Calculated properties

We ran r2SCAN meta-GGA on In-site Au in bixbyite indium oxide (at the In site with 6 O neighbors (average distance 2.18 Å), spin moment 1 μB in the +1 charge state and 0 μB in the 0 charge state, with the 0 charge state in a metastable structure) (remark: one charge is never the lowest (negative U); the host also self-traps holes; such barriers missed their lab check, and real ones can be far lower) and found that its Marcus capture barrier (hole capture at charge 0) is 0.01 eV.
We ran r2SCAN meta-GGA on a Te-site vacancy in zincblende zinc telluride (total spin moment of 1 μB in the +1 charge state and 0 μB in the 0 charge state) (remark: one charge is never the lowest (negative U); one vibration describes it poorly; from an extrapolated curve; such barriers missed their lab check, and real ones can be far lower) and found that its Marcus capture barrier (electron capture at charge +1) is 0.07 eV, its classical capture barrier from the configuration-coordinate curves (hole capture at charge 0) is 0.14 eV and its Marcus capture barrier (hole capture at charge 0) is 0.12 eV.
When Zr-site Ga in m-zirconia (net magnetization 2 μB (q = +1), 1 μB (q = 0), metastable geometry for q = 0) is calculated with DD-r2SCAN (remark: the same atoms are lower as another defect; from an extrapolated curve; such barriers missed their lab check, and real ones can be far lower), the Marcus capture barrier (electron capture at charge +1) is 2.22 eV.
When Ga-site Bi in zincblende gallium arsenide (total spin moment of 0 μB in the +2 charge state and 1 μB in the +1 charge state) is calculated with HISS (remark: such barriers missed their lab check, and real ones can be far lower), the Marcus capture barrier (electron capture at charge +2) is 1.94 eV, the classical capture barrier from the configuration-coordinate curves (hole capture at charge +1) is 0.26 eV and the Marcus capture barrier (hole capture at charge +1) is 0.21 eV.
When a pair made of Ge-site P and a Ge-site vacancy in zincblende Si₀.₅Ge₀.₅ (atomically ordered alloy, net magnetization 1 μB/cell (q = 0), 0 μB/cell (q = -1)) is calculated with DD-r2SCAN (remark: the same atoms are lower as another defect; it has rearranged away from the named sites; a lower electronic state was found; other motions may carry the capture; one vibration describes it poorly; from an extrapolated curve; such barriers missed their lab check, and real ones can be far lower), the Marcus capture barrier (electron capture at charge 0) is 0.11 eV.
We ran r2SCAN meta-GGA on Al-site vanadium in rhombohedral perovskite lanthanum aluminate (total spin moment of 1 μB in the +1 charge state and 2 μB in the 0 charge state) (remark: the carrier changes its orbital on the way; such barriers missed their lab check, and real ones can be far lower) and found that its Marcus capture barrier (electron capture at charge +1) is 0.40 eV, its classical capture barrier from the configuration-coordinate curves (hole capture at charge 0) is 0.67 eV and its Marcus capture barrier (hole capture at charge 0) is 0.51 eV.
When a pair made of a substitutional S impurity and an O interstitial defect in diamond cubic silicon (net magnetization 1 μB (q = +1), 0 μB (q = 0), metastable geometry for q = 0) is calculated with DD-r2SCAN (remark: other motions may carry the capture; the carrier changes its orbital on the way; from an extrapolated curve; such barriers missed their lab check, and real ones can be far lower), the Marcus capture barrier (hole capture at charge 0) is 0.62 eV.
We ran HISS on Sn-site Zn in rutile tin dioxide (total spin moment of 3 μB in the +1 charge state and 2 μB in the 0 charge state) (remark: the same atoms are lower as another defect; such barriers missed their lab check, and real ones can be far lower) and found that its Marcus capture barrier (electron capture at charge +1) is 0.40 eV, its classical capture barrier from the configuration-coordinate curves (hole capture at charge 0) is 0.00 eV and its Marcus capture barrier (hole capture at charge 0) is 0.00 eV.
We ran DD-r2SCAN on a vacancy of O in ZrSiO4 (I41/amd) (net spin 0 μB at charge +2 and 1 μB at charge +1) (remark: one charge is never the lowest (negative U); other motions may carry the capture; one vibration describes it poorly; such barriers missed their lab check, and real ones can be far lower) and found that its Marcus capture barrier (electron capture at charge +2) is 0.14 eV.
When a pair made of Si-site C and Si-site Ge in β-silicon nitride (net magnetization 0 μB (q = -2), 1 μB (q = -3), metastable geometry for q = -2) is calculated with HISS (remark: one charge is never the lowest (negative U); other motions may carry the capture; one vibration describes it poorly; the carrier changes its orbital on the way; from an extrapolated curve; such barriers missed their lab check, and real ones can be far lower), the Marcus capture barrier (hole capture at charge -3) is 0.89 eV.
When a pair made of Hf-site W and a H interstitial defect in ordered Hf₀.₅Zr₀.₅O₂ (Pc) (net magnetization 1 μB (q = 0), 2 μB (q = -1), metastable geometry for q = -1) is calculated with r2SCAN meta-GGA (remark: the carrier changes its orbital on the way; the host also self-traps holes; from an extrapolated curve; such barriers missed their lab check, and real ones can be far lower), the Marcus capture barrier (hole capture at charge -1) is 0.91 eV.
We ran HISS on an In-on-P antisite defect in zincblende indium phosphide (total spin moment of 3 μB in the +1 charge state and 2 μB in the 0 charge state) (remark: such barriers missed their lab check, and real ones can be far lower) and found that its Marcus capture barrier (electron capture at charge +1) is 0.33 eV, its classical capture barrier from the configuration-coordinate curves (hole capture at charge 0) is 0.39 eV and its Marcus capture barrier (hole capture at charge 0) is 0.26 eV.
We ran DD-r2SCAN on Y-site vanadium in cubic yttrium oxide (Y site surrounded by 6 O atoms averaging 2.28 Å away, m_tot(q = +1) = 1 μB, m_tot(q = 0) = 2 μB) (remark: a real capture probably passes through an excited state; the carrier changes its orbital on the way; such barriers missed their lab check, and real ones can be far lower) and found that its Marcus capture barrier (electron capture at charge +1) is 1.32 eV.
We ran HSE06 hybrid DFT on a vacancy of Be in wurtzite BeO (P63mc) (net spin 1 μB at charge -1 and 0 μB at charge -2) (remark: the carrier changes its orbital on the way; such barriers missed their lab check, and real ones can be far lower) and found that its Marcus capture barrier (hole capture at charge -2) is 0.36 eV.
When a pair made of Si-site P and a H interstitial defect in low quartz (silica) (net magnetization 1 μB (q = +1), 0 μB (q = 0), metastable geometry for q = +1) is calculated with HSE06 hybrid DFT (remark: one charge is never the lowest (negative U); other motions may carry the capture; the carrier changes its orbital on the way; one vibration describes it poorly; such barriers missed their lab check, and real ones can be far lower), the Marcus capture barrier (electron capture at charge +1) is 0.32 eV.
We ran HSE06 hybrid DFT on a pair made of a Si-on-C antisite defect and a C-site vacancy in 4H-silicon carbide (P6₃mc) (both on k sites of C, spin moment 0 μB in charge state +2 and 1 μB in charge state +1) (remark: such barriers missed their lab check, and real ones can be far lower) and found that its Marcus capture barrier (electron capture at charge +2) is 0.87 eV, its classical capture barrier from the configuration-coordinate curves (hole capture at charge +1) is 0.26 eV and its Marcus capture barrier (hole capture at charge +1) is 0.21 eV.